When ordered Al0.125In0.375Ga0.5P0.75Sb0.25 (Pm, monoclinic) is calculated with r²SCAN, the average volume per atom is 24.4 Å3/atom.
When La2YBiTe2 (Imm2, orthorhombic) is calculated with GGA-PBEsol, the average volume per atom is 32.0 Å3/atom.